Formula & Space group & System & Method & Remark & Result \\
\hline
Tl$_{3}$SbS$_{3}$ & R3m & - & r2SCAN+rVV10 & - & volume 27.6 Å³ per atom \\
Mo$_{3}$W$_{3}$Ge$_{2}$Si$_{10}$ & Cmmm & - & r2SCAN & - & volume 13.7 Å³ per atom \\
Sr2Ru3O8 & C2/m & - & HSE06 & - & theoretical least direct gap 1.94 eV \\
NiMo$_{3}$Si$_{4}$ & R3 & - & r2SCAN & - & volume 13.6 Å³ per atom \\
Pt$_{2}$CsTe$_{3}$ & Pmmn & (100)-oriented surface & r2SCAN+rVV10 & - & surface energy 0.32 J/m² \\
Mg7VO8 & Fm-3m & - & r2SCAN & - & largest atomic moment 2.21 μB; magnetisation 0.00 T; lead of parallel spins over the best other order -4 meV per magnetic atom \\
V$_{13}$S$_{25}$ & P$\bar{3}$ & - & r2SCAN & the magnetic order is undecided & magnetic moment 0.39 μB per atom \\
Ni5Pt3 & P2/m & (001) surface & r2SCAN & - & surface energy 1.65 J/m² \\
Ti3O & P6322 & - & r2SCAN & - & formation energy -1.51 eV per atom \\
SrHf$_{2}$C$_{5}$N$_{10}$ & Pmmm & (100)-oriented surface & r2SCAN & - & surface energy 0.40 J/m² \\
ReMo$_{5}$CuCa$_{17}$O$_{36}$ & P1 & (10$\bar{2}$)-oriented surface & r2SCAN & may be polar & surface energy 0.93 J/m² \\
K3Sr5Ge4Ta4O24 & P4/mmm & - & r2SCAN & - & bulk modulus 184 GPa \\